r2SCAN gives Sn6Si3Ge [R3m] (-1% uniaxial strain along [11-20]) an elastic strain energy of 0.641 meV atom⁻¹ and a stress along the uniaxial loading direction (positive for tension) of -0.815 GPa.
EAM (force field) gives Ni2Cu2Al [I4/mmm] (-2% biaxial strain in the (001) plane) an elastic strain energy of 1.045 meV atom⁻¹ and an average in-plane normal stress (+ tensile, − compressive) of -0.530 GPa.
PET-OMat-S (machine-learned potential) predicts that pyrochlore Lu2Ti2O7 (-0.5% biaxial strain in the (001) plane) has an elastic strain energy of 0.712 meV atom⁻¹ and an average in-plane normal stress (+ tensile, − compressive) of -1.997 GPa.
PBEsol gives Ge2STe [Cm] (+1% biaxial strain in the (100) plane) an elastic strain energy of 1.392 meV atom⁻¹ and an average in-plane normal stress (+ tensile, − compressive) of 0.977 GPa.
r2SCAN predicts that BaMg2O3 [Immm] (-1.5% biaxial strain in the (010) plane) has an elastic strain energy of 4.353 meV atom⁻¹ and an average in-plane normal stress (+ tensile, − compressive) of -3.407 GPa.
r²SCAN+D3(BJ) gives PbBrI [R-3m] (-2% biaxial strain in the (0001) plane) an elastic strain energy of 2.866 meV atom⁻¹ and an average in-plane normal stress (+ tensile, − compressive) of -0.599 GPa.
PBEsol predicts that Rb4KH5 [R-3m] (-2% biaxial strain in the (0001) plane) has an elastic strain energy of 1.709 meV atom⁻¹ and an average in-plane normal stress (+ tensile, − compressive) of -0.557 GPa.
PET-OMAD-S (machine-learned potential) gives La6Cu3Ni [Amm2] (+1% uniaxial strain along [010], other dimensions held) an elastic strain energy of 0.555 meV atom⁻¹ and a stress along the uniaxial loading direction (positive for tension) of 0.688 GPa.
AM05 gives wurtz-stannite Cu2ZnSiS4 (+0.75% uniaxial strain along [001]) an elastic strain energy of 0.482 meV atom⁻¹ and a stress along the uniaxial loading direction (positive for tension) of 1.049 GPa.
PET-OMat-S (machine-learned potential) gives LuMoO4Cl [P-1] (+1% biaxial strain in the (001) plane) an elastic strain energy of 1.644 meV atom⁻¹ and an average in-plane normal stress (+ tensile, − compressive) of 1.479 GPa.
PBEsol gives Al5As2Sb3 [I-4m2] (+1% biaxial strain in the (001) plane) an elastic strain energy of 1.407 meV atom⁻¹ and an average in-plane normal stress (+ tensile, − compressive) of 0.859 GPa.
r2SCAN predicts that HfS [I41md] (-3% biaxial strain in the (001) plane, other dimensions held) has an elastic strain energy of 41.29 meV atom⁻¹ and an average in-plane normal stress (+ tensile, − compressive) of -13.84 GPa.